compound & system & theory & remark & result \\
\hline
amorphous indium-gallium oxide (2:1 In:Ga) & O atom (bonded to 2 In and 1 Ga; 3.64 Å from the defect) at an O vacancy (charge +2; the missing O was bonded to 1 In and 2 Ga; nearest metals Ga at 2.1 Å, Ga at 2.2 Å, In at 2.3 Å, Ga at 3.2 Å and In at 3.5 Å) & r2SCAN & such values missed their lab check; a learned potential made the glass & electric quadrupole coupling constant C_Q of the O-17 nucleus -2.87 MHz; EFG asymmetry parameter η 0.82 \\
amorphous InGaZnO_x (In/Ga/Zn molar ratio 3/2/1) & O atom (bonded to 2 In and 1 Ga; 3.97 Å from the defect) at an O vacancy (charge 0; the missing O was bonded to 1 In, 1 Ga and 1 Zn; nearest metals In at 1.8 Å, Ga at 2.5 Å, Zn at 2.6 Å, Zn at 2.7 Å and In at 3.3 Å) & HSE06 on r²SCAN geometries & such values missed their lab check; a learned potential made the glass; it may ionize in a larger cell & electric quadrupole coupling constant C_Q of the O-17 nucleus 3.89 MHz \\
amorphous InGaZnO_x (In/Ga/Zn molar ratio 3/1/1) & O atom (bonded to 4 In; 2.90 Å from the defect) at an O vacancy (charge +2; the missing O was bonded to 2 In and 1 Ga; nearest metals Ga at 2.1 Å, In at 2.2 Å, In at 2.3 Å, In at 3.1 Å and Zn at 3.4 Å) & r2SCAN & such values missed their lab check; a learned potential made the glass & electric quadrupole coupling constant C_Q of the O-17 nucleus -1.71 MHz; EFG asymmetry parameter η 0.63 \\
amorphous gallium-zinc oxide (5:1 Ga:Zn) & O atom (bonded to 3 Ga; 2.43 Å from the defect) at an O vacancy holding two H (charge 0; as two H on metals; the missing O was bonded to 3 Ga; nearest metals Ga at 1.7 Å, Ga at 1.9 Å, Ga at 2.3 Å, Ga at 3.3 Å and Ga at 3.4 Å) & HSE06 on r²SCAN geometries & such values missed their lab check; a learned potential made the glass & electric quadrupole coupling constant C_Q of the O-17 nucleus 6.51 MHz \\
Ga2O3 with an amorphous structure & O atom (bonded to 3 Ga; 2.85 Å from the defect) at an O vacancy (charge +2; the missing O was bonded to 3 Ga; nearest metals Ga at 2.0 Å, Ga at 2.2 Å, Ga at 2.6 Å, Ga at 3.1 Å and Ga at 3.4 Å) & r2SCAN & such values missed their lab check; a learned potential made the glass & electric quadrupole coupling constant C_Q of the O-17 nucleus 4.85 MHz; EFG asymmetry parameter η 0.67 \\
amorphous gallium-zinc oxide (2:1 Ga:Zn) & O atom (neighbours Ga at 1.84 Å (which has 4 O), Ga at 1.89 Å (3 O), Zn at 2.05 Å (4 O); 2.44 Å from the defect) at an O vacancy (charge 0; the missing O was bonded to 2 Ga and 1 Zn; nearest metals Ga at 1.4 Å, Ga at 1.7 Å, Zn at 2.1 Å, Ga at 3.5 Å and Ga at 3.8 Å) & HSE06 on r²SCAN geometries & such values missed their lab check; a learned potential made the glass & electric quadrupole coupling constant C_Q of the O-17 nucleus -6.02 MHz; EFG asymmetry parameter η 0.63 \\
amorphous InGaZnO_x (In/Ga/Zn molar ratio 2/1/3) & O atom (bonded to 2 In and 2 Zn; to 2 In and 1 Zn without the defect; 3.34 Å from the defect) at an O vacancy holding two H (charge +2; as one H on metal and a hydroxyl; the missing O was bonded to 4 In; nearest metals In at 2.2 Å, In at 2.2 Å, In at 2.5 Å, Zn at 3.0 Å and In at 3.1 Å) & r2SCAN & such values missed their lab check; a learned potential made the glass; includes a lasting rearrangement of the glass & electric quadrupole coupling constant C_Q of the O-17 nucleus -3.40 MHz; EFG asymmetry parameter η 0.60 \\
amorphous indium-gallium oxide (1:1 In:Ga) & O atom (bonded to 2 In and 1 Ga; 2.61 Å from the defect) at interstitial H (charge -1; as H on metal; nearest metals Ga at 1.5 Å, In at 2.0 Å, In at 2.8 Å, Ga at 3.1 Å and In at 3.5 Å) & r2SCAN & such values missed their lab check; a learned potential made the glass; usually not the lowest form at this charge & electric quadrupole coupling constant C_Q of the O-17 nucleus 4.38 MHz; EFG asymmetry parameter η 0.79 \\
amorphous Ga-Zn oxide (Ga:Zn = 1:1) & O atom (bonded to 2 Ga and 2 Zn; 3.31 Å from the defect) at interstitial H (charge +1; as a hydroxyl; nearest metals Zn at 2.3 Å, Ga at 2.6 Å, Ga at 2.6 Å, Zn at 2.6 Å and Zn at 2.7 Å) & r2SCAN & such values missed their lab check; a learned potential made the glass & electric quadrupole coupling constant C_Q of the O-17 nucleus -1.92 MHz; EFG asymmetry parameter η 0.88 \\
amorphous InGaZnO_x (In/Ga/Zn molar ratio 5/1/6) & O atom (bonded to 2 In and 2 Zn; 2.55 Å from the defect) at an O vacancy with one H 2.1 Å away (charge -1; as H on metal; the missing O was bonded to 2 In and 2 Zn; the metals nearest to the vacant site are In at 1.4 Å, Zn at 2.2 Å, Zn at 2.6 Å, Zn at 2.7 Å and In at 2.7 Å) & r2SCAN & such values missed their lab check; a learned potential made the glass; the structure isn't a minimum in HSE06; it may ionize in a larger cell; metals trap two of the electrons, and in HSE06 such forms are almost never as stable as charge +1 & electric quadrupole coupling constant C_Q of the O-17 nucleus 1.97 MHz; EFG asymmetry parameter η 0.84 \\
amorphous gallium-zinc oxide (1:5 Ga:Zn) & O atom (bonded to 1 Ga and 2 Zn; 2.72 Å from the defect) at an O vacancy (charge 0; the missing O was bonded to 2 Ga and 1 Zn; nearest metals Ga at 1.6 Å, Ga at 1.8 Å, Zn at 2.5 Å, Zn at 3.0 Å and Zn at 3.4 Å) & r2SCAN & such values missed their lab check; a learned potential made the glass & electric quadrupole coupling constant C_Q of the O-17 nucleus 5.23 MHz; EFG asymmetry parameter η 0.48 \\
amorphous Ga-Zn oxide (Ga:Zn = 1:2) & O atom (bonded to 3 Ga; 2.64 Å from the defect) at an O vacancy holding one H (charge +1; as H on metal; the missing O was bonded to 1 Ga and 2 Zn; nearest metals Ga at 1.7 Å, Zn at 1.9 Å, Zn at 3.3 Å, Zn at 3.3 Å and Ga at 3.3 Å) & HSE06 on r²SCAN geometries & such values missed their lab check; a learned potential made the glass & electric quadrupole coupling constant C_Q of the O-17 nucleus 6.14 MHz \\
amorphous indium-zinc oxide (1:1 In:Zn) & O atom (neighbours Zn at 1.98 Å (which has 5 O), In at 2.07 Å (5 O), In at 2.20 Å (6 O); 2.72 Å from the defect) at interstitial H (charge -1; as H on metal; nearest metals Zn at 1.7 Å, Zn at 1.7 Å, Zn at 2.1 Å, In at 3.4 Å and Zn at 3.5 Å) & r2SCAN & such values missed their lab check; a learned potential made the glass; usually not the lowest form at this charge; includes a lasting rearrangement of the glass & electric quadrupole coupling constant C_Q of the O-17 nucleus 4.10 MHz; EFG asymmetry parameter η 0.71 \\
amorphous In-Zn oxide (In:Zn = 1:3) & O atom (bonded to 2 In and 1 Zn; 3.48 Å from the defect) at an O vacancy holding one H (charge +1; as H on metal; the missing O was bonded to 3 In and 1 Zn; nearest metals In at 2.0 Å, In at 2.3 Å, Zn at 2.6 Å, In at 2.7 Å and In at 3.6 Å) & LAK on r²SCAN geometries & such values missed their lab check; a learned potential made the glass & electric quadrupole coupling constant C_Q of the O-17 nucleus 4.25 MHz \\
amorphous InGaZnO_x (In/Ga/Zn molar ratio 4/1/1) & O atom (bonded to 1 In and 2 Ga; 3.24 Å from the defect) at an O vacancy holding one H (charge -1; as H on metal; the missing O was bonded to 2 In, 1 Ga and 1 Zn; nearest metals In at 1.7 Å, Ga at 1.8 Å, Zn at 2.3 Å, In at 2.5 Å and Zn at 3.8 Å) & LAK on r²SCAN geometries & such values missed their lab check; a learned potential made the glass; metals trap two of the electrons, and in HSE06 such forms are almost never as stable as charge +1 & electric quadrupole coupling constant C_Q of the O-17 nucleus 5.22 MHz \\
amorphous In-Ga oxide (In:Ga = 1:5) & O atom (bonded to 3 Ga; 3.23 Å from the defect) at an O vacancy (charge +2; the missing O was bonded to 1 In and 2 Ga; nearest metals Ga at 2.2 Å, In at 2.3 Å, Ga at 2.7 Å, Ga at 2.9 Å and Ga at 3.3 Å) & LAK on r²SCAN geometries & such values missed their lab check; a learned potential made the glass & electric quadrupole coupling constant C_Q of the O-17 nucleus 3.78 MHz \\
amorphous InGaZnO_x (In/Ga/Zn molar ratio 1/1/4) & O atom (bonded to 1 In, 1 Ga and 1 Zn; 3.29 Å from the defect) at an O vacancy (charge 0; the missing O was bonded to 3 Zn; nearest metals Zn at 1.6 Å, Zn at 1.7 Å, Zn at 2.1 Å, Zn at 3.0 Å and Zn at 3.0 Å) & r2SCAN & such values missed their lab check; a learned potential made the glass & electric quadrupole coupling constant C_Q of the O-17 nucleus 4.64 MHz; EFG asymmetry parameter η 0.63 \\
In2O3 with an amorphous structure & O atom (bonded to 3 In; 3.97 Å from the defect) at interstitial H (charge -1; as a hydroxyl; nearest metals In at 2.6 Å, In at 2.7 Å, In at 2.8 Å, In at 2.8 Å and In at 2.9 Å) & LAK on r²SCAN geometries & such values missed their lab check; a learned potential made the glass; metals trap two of the electrons, and in HSE06 such forms are almost never as stable as charge +1; includes a lasting rearrangement of the glass & electric quadrupole coupling constant C_Q of the O-17 nucleus 3.94 MHz \\
amorphous InGaZnO_x (In/Ga/Zn molar ratio 4/2/3) & O atom (neighbours Ga at 1.81 Å (which has 3 O), Ga at 1.84 Å (4 O), Zn at 1.98 Å (4 O); 2.88 Å from the defect) at an O vacancy holding one H (charge -1; as H on metal; the missing O was bonded to 2 In and 1 Ga; nearest metals In at 1.8 Å, In at 1.8 Å, Ga at 2.1 Å, In at 3.1 Å and Ga at 3.2 Å) & HSE06 on r²SCAN geometries & such values missed their lab check; a learned potential made the glass; it may ionize in a larger cell; metals trap two of the electrons, and in HSE06 such forms are almost never as stable as charge +1 & electric quadrupole coupling constant C_Q of the O-17 nucleus 5.05 MHz; EFG asymmetry parameter η 0.73 \\
amorphous InGaZnO_x (In/Ga/Zn molar ratio 2/1/1) & O atom (bonded to 2 In and 1 Ga; 3.70 Å from the defect) at interstitial H (charge -1; as H on metal; nearest metals In at 1.8 Å, In at 1.9 Å, Zn at 2.7 Å, Zn at 3.0 Å and In at 3.2 Å) & LAK on r²SCAN geometries & such values missed their lab check; a learned potential made the glass; usually not the lowest form at this charge & electric quadrupole coupling constant C_Q of the O-17 nucleus 3.34 MHz \\
amorphous In-Ga oxide (In:Ga = 1:2) & O atom (bonded to 3 In and 1 Ga; 3.24 Å from the defect) at an O vacancy holding one H (charge +1; as H on metal; the missing O was bonded to 1 In and 2 Ga; nearest metals Ga at 1.7 Å, In at 2.2 Å, Ga at 2.4 Å, In at 3.2 Å and Ga at 3.6 Å) & LAK on r²SCAN geometries & such values missed their lab check; a learned potential made the glass & electric quadrupole coupling constant C_Q of the O-17 nucleus 2.77 MHz \\
amorphous InGaZnO_x (In/Ga/Zn molar ratio 1/4/1) & O atom (bonded to 3 Ga; 3.72 Å from the defect) at interstitial H (charge -1; as a hydroxyl; nearest metals Zn at 2.3 Å, Ga at 2.3 Å, In at 2.5 Å, Ga at 2.8 Å and Ga at 3.0 Å) & r2SCAN & such values missed their lab check; a learned potential made the glass; metals trap two of the electrons, and in HSE06 such forms are almost never as stable as charge +1 & electric quadrupole coupling constant C_Q of the O-17 nucleus 4.10 MHz; EFG asymmetry parameter η 0.53 \\
amorphous In-Zn oxide (In:Zn = 1:2) & O atom (bonded to 2 In and 2 Zn; 3.08 Å from the defect) at interstitial H (charge -1; as H on metal; nearest metals Zn at 1.6 Å, In at 2.2 Å, Zn at 2.4 Å, Zn at 3.1 Å and In at 3.3 Å) & LAK on r²SCAN geometries & such values missed their lab check; a learned potential made the glass; usually not the lowest form at this charge & electric quadrupole coupling constant C_Q of the O-17 nucleus 0.91 MHz \\
amorphous InGaZnO4 & O atom (bonded to 1 In, 1 Ga and 1 Zn; to 1 In, 1 Ga and 2 Zn without the defect; 3.39 Å from the defect) at an O vacancy (charge +2; the missing O was bonded to 4 Zn; nearest metals Zn at 2.3 Å, Zn at 2.4 Å, Zn at 2.4 Å, Zn at 3.3 Å and Zn at 3.4 Å) & r2SCAN & such values missed their lab check; a learned potential made the glass & electric quadrupole coupling constant C_Q of the O-17 nucleus -3.07 MHz; EFG asymmetry parameter η 0.54 \\
amorphous indium-zinc oxide (5:1 In:Zn) & O atom (bonded to 1 In and 3 Zn; 3.85 Å from the defect) at interstitial H (charge +1; as a hydroxyl; nearest metals Zn at 2.4 Å, In at 2.6 Å, Zn at 2.7 Å, In at 2.7 Å and In at 2.8 Å) & HSE06 on r²SCAN geometries & such values missed their lab check; a learned potential made the glass; the sign means little, as η is near 1 & electric quadrupole coupling constant C_Q of the O-17 nucleus -3.02 MHz \\
amorphous In-Ga-Zn oxide (In:Ga:Zn = 2:3:1) & O atom (bonded to 1 In and 2 Ga; 2.72 Å from the defect) at an O vacancy (charge +2; the missing O was bonded to 2 Ga and 1 Zn; nearest metals Ga at 1.7 Å, Ga at 2.3 Å, Zn at 2.5 Å, Ga at 3.4 Å and Zn at 3.7 Å) & r2SCAN & such values missed their lab check; a learned potential made the glass; includes a lasting rearrangement of the glass & electric quadrupole coupling constant C_Q of the O-17 nucleus 3.99 MHz; EFG asymmetry parameter η 0.66 \\
amorphous indium-gallium oxide (3:1 In:Ga) & O atom (bonded to 4 In; 3.64 Å from the defect) at an O vacancy with one H 2.3 Å away (charge -1; as H on metal; the missing O was bonded to 4 In; the metals nearest to the vacant site are Ga at 1.6 Å, In at 2.2 Å, In at 2.3 Å, In at 2.6 Å and In at 3.7 Å) & HSE06 on r²SCAN geometries & such values missed their lab check; a learned potential made the glass; it may ionize in a larger cell; metals trap two of the electrons, and in HSE06 such forms are almost never as stable as charge +1 & electric quadrupole coupling constant C_Q of the O-17 nucleus 2.83 MHz \\
amorphous InGaZnO_x (In/Ga/Zn molar ratio 5/1/3) & O atom (bonded to 2 In and 1 Ga at 1.82 to 2.19 Å), defect-free, quenched sample 5 & r²SCAN with semicore states & such values missed their lab check; a learned potential made the glass & electric quadrupole coupling constant C_Q of the O-17 nucleus 2.78 MHz \\
amorphous In-Ga-Zn oxide (In:Ga:Zn = 1:2:1) & O atom (bonded to 1 In and 3 Ga; 3.38 Å from the defect) at an O vacancy with one H 2.3 Å away (charge -1; as H on metal; the missing O was bonded to 1 In, 2 Ga and 1 Zn; the metals nearest to the vacant site are Ga at 1.6 Å, In at 1.7 Å, Ga at 2.5 Å, Zn at 2.6 Å and In at 3.7 Å) & LAK on r²SCAN geometries & such values missed their lab check; a learned potential made the glass; metals trap two of the electrons, and in HSE06 such forms are almost never as stable as charge +1 & electric quadrupole coupling constant C_Q of the O-17 nucleus 3.77 MHz \\
amorphous InGaZnO_x (In/Ga/Zn molar ratio 1/3/2) & O atom (bonded to 1 In, 1 Ga and 2 Zn; 2.93 Å from the defect) at interstitial H (charge -1; as a hydroxyl; nearest metals Ga at 2.4 Å, Zn at 2.4 Å, In at 2.7 Å, Ga at 3.0 Å and Ga at 3.0 Å) & HSE06 on r²SCAN geometries & such values missed their lab check; a learned potential made the glass; metals trap two of the electrons, and in HSE06 such forms are almost never as stable as charge +1 & electric quadrupole coupling constant C_Q of the O-17 nucleus 3.88 MHz \\
amorphous InGaZnO_x (In/Ga/Zn molar ratio 2/1/2) & O atom (bonded to 2 In and 2 Zn at 1.97 to 2.18 Å), defect-free, quenched sample 7 & LAK on r²SCAN geometries & such values missed their lab check; a learned potential made the glass & electric quadrupole coupling constant C_Q of the O-17 nucleus -1.78 MHz \\
amorphous InGaZnO_x (In/Ga/Zn molar ratio 1/3/6) & O atom (bonded to 1 Ga and 3 Zn at 1.91 to 2.07 Å), defect-free, quenched sample 5 & r²SCAN with semicore states & such values missed their lab check; a learned potential made the glass & electric quadrupole coupling constant C_Q of the O-17 nucleus -1.94 MHz \\